r2SCAN with semicore states predicts that an In atom (bonded to 6 O at 2.09 to 2.25 Å) (the higher in coupling of 2 such) in amorphous In-Ga-Zn oxide (In:Ga:Zn = 4:2:3) (defect-free, quenched sample 2) (remark: such values missed their lab check, which had only other elements; a learned potential made the glass; the sign means little, as η is near 1) has an indium-115 quadrupolar coupling C_Q of 235 MHz.
PBEsol on rescaled r2SCAN geometries gives a freestanding 0.47 nm (101̄0) film of ruthenium metal (Ru) in P6₃/mmc (4 atomic planes, top and bottom Ru-terminated and truncated 0.78 Å above the next plane, [0001] transport at 300 K) (remark: not checked against measurements) a Sharvin conductance per unit width with EF shifted by -0.2 eV of 10.9 G₀/nm, a Sharvin conductance per unit width with EF shifted by -0.1 eV of 10.6 G₀/nm, a Sharvin conductance per unit width with EF shifted by +0.1 eV of 12.3 G₀/nm and a Sharvin conductance per unit width with EF shifted by +0.2 eV of 9.90 G₀/nm.
PBEsol predicts that layered hexagonal (held flat) GaN with Mg on 2.08% of the cation sites and O on 2.08% of the anion sites (stress-free, one quasi-random Ga47MgN47O cell) (remark: the same calculation in HSE06 missed its lab check) has a calculated VBM–CBM gap (counting any defect levels) of 1.39 eV.
r2SCAN predicts that a sodium-for-gallium substitution in 3C-gallium(III) phosphide has a Bader charge of the Na atom in charge state 0 of 0.79 e and a Bader charge of the Na atom in charge state -2 of 0.78 e.
scalar-relativistic r2SCAN predicts that the Br + La system (two neutral atoms in free space) (lowest-energy electronic state found) has a HOMO energy at 1.3 Å of -2.21 eV, a HOMO energy at 1.4 Å of -2.69 eV, a HOMO energy at 1.5 Å of -2.85 eV, a HOMO energy at 1.6 Å of -2.92 eV, a HOMO energy at 1.8 Å of -2.58 eV and a HOMO energy at 2 Å of -2.60 eV.
HSE06-D3(BJ)//r2SCAN+rVV10 gives the etch step *ZnF2 + *O + HF(g) + H2O(g) → *ZnF2-F + *O-H + H2O(g) (HF splitting its H-F bond over ZnF2 and O, with H2O as the proton's relay) on fluorinated wurtzite ZnO(0001), with 5.6 bridging F per nm² (surface unit cell of 1.08 nm²) (remark: not checked against measurements; a higher saddle may lie on the way; other bonds change too; the barrier may be largely the molecule's release from another site; the polar slab has an unscreened field) an overall barrier including desorption (largest rise from any state to a later one) of 1.39 eV.
rev-vdW-DF2 predicts that single Nb atom on freestanding 1H-phase TaS₂ monolayer with two S vacancies on opposite faces at nearest sites (remark: the same calculation in r2SCAN+rVV10 missed its lab check; a lower state that displaces an atom of the sheet isn't counted) has an E_ads at the most favorable site, referenced to the isolated atom, positive for binding of 6.86 eV, a ΔE at the most stable site vs. bulk Nb of 0.49 eV and a ΔE_min (ref. adatom on pristine sheet) of 0.02 eV.
CCSD(T) with measured sublimation enthalpies and rev-vdW-DF2's formation energy of the solid gives the reaction Ti(N(CH3)2)4(g) + 1/2 [AlCl3]2(g) + 3/2 H2(g) → TiAl(s) + 2 HN(CH3)2(g) + 2 CH3NCH2(g) + 3 HCl(g) a reaction enthalpy ΔH at T = 298 K of 6.91 eV.
PBEsol ΔSCF on r2SCAN geometries gives a Ti atom (bonded to 3 O at 1.99 to 2.10 Å and 3 N at 2.10 to 2.21 Å; 4.0 Å from the defect's centre; 0.4 Å outside the electrode's outer plane) at Al on N's site (in the electrode's outer plane) in a stack of monoclinic HfO₂(010) sandwiched between TiN(001) electrodes with an excess of 7.5 O atoms/nm² (remark: atoms' shifts narrowly missed their lab check; one small model of the interface; includes a wider rearrangement of the stack; atoms move off their sites) a XPS binding-energy shift of Ti 2p from the same atom's defect-free value of 0.14 eV, an initial-state Ti 2p binding energy shift relative to the same atom in the defect-free structure of 0.29 eV and a final-state component of the Ti 2p CLS vs. the same atom in the defect-free cell of -0.15 eV.
PBEsol + Boltzmann transport with a constant relaxation time gives Mg₃TiNi₂ in Fd3̄m (relaxed using the r2SCAN functional) (remark: the same calculation in r2SCAN missed its lab check on Hall coefficients for a constant mean free path) an ordinary low-field Hall coefficient RH at 295 K (negative for electrons) of 3.66 ×10⁻¹⁰ m³/C.
HSE06 predicts that α-ThSi2-type LaGe2 in I41/amd (r2SCAN structure) has a ρ₀λ product along a (constant mean free path approximation) of 20.7 ×10⁻¹⁶ Ω m², a product of bulk resistivity and electron mean free path for current along c, with constant mean free path of 15.6 ×10⁻¹⁶ Ω m² and a product of bulk resistivity and electron mean free path ρ0λ (constant λ, conductivity averaged over directions) of 18.7 ×10⁻¹⁶ Ω m².
r2SCAN gives interstitial Mn in diamond cubic Si in Fd-3m (in its lowest form at each charge) a donor level (+/0) above Ev of 0.47 eV, a pressure coefficient of the energy separation from the VBM up to the (+1/0) level of -23 meV/GPa and a linear pressure coefficient of E_CBM − ε(+1/0) of 5 meV/GPa. In experiments on Si (Fd-3m), the defect level above the valence band is 0.75 eV (for Mn, donor (0/+), interstitial).
ωB97M-V//ωB97X-D3(BJ) predicts that gaseous Ti(C5Me5)(OMe)2 (name: dimethoxo(pentamethylcyclopentadienyl)titanium) has a Ti 3d contribution to the orbital from which the electron is removed in vertical ionisation of 83 %, a Ti 4s contribution to the orbital from which the electron is removed in vertical ionisation of 10 % and an rms radius of the orbital vacated by ionization without geometry relaxation of 1.2 Å.
RPBE + dilute-defect thermodynamics predicts that scandium monosilicide (ScSi) in Cmcm (0.2 at.% Si-rich) (remark: the same calculation in r2SCAN missed its lab check on diffusion in compounds; a lower path may exist) has an apparent activation energy for a-axis diffusion by the Si vacancy mechanism at 300 °C, vacancy formation plus migration of 6.91 eV, an Arrhenius activation energy of Da for the Si antisite-vacancy pair at 300 °C, including defect formation and migration of 2.00 eV and an effective activation energy for divacancy-mediated diffusion along the a axis at 300 °C (formation + migration) of 4.95 eV.
r2SCAN+rVV10 predicts that a Pca2_1 ZrO₂ (011) slab in vacuum (8 cation layers) (polar axis along c, 4 H₂O adsorbed on each surface and 1 H⁺ transferred from the positive to the negative surface per 38 Å² cell) (remark: not checked against measurements) has a mean Bader charge of H2O bound to no cations (at the polarization's positive face) of -0.01 e, a mean metal–H₂O distance for H₂O bonded to 1 metal atom at the positive polar face of 2.19 Å and a mean net charge from Bader analysis of H₂O with 1 cation neighbour on the polarisation's positive face of 0.00 e.
r2SCAN+rVV10//rev-vdW-DF2 predicts that the reaction dmap* → CH3N(CH3)CH2C(CH3)O* + H* on Al/Ni-terminated NiAl(110) (dmap: 1-dimethylamino-2-propoxide) (remark: not checked against measurements) has a ΔrE for separately adsorbed species of 0.49 eV.